First-principles data

BaZnPH (P3m1) was studied in DFT (PBEsol), where its static dielectric constant ε0 equals 16.9.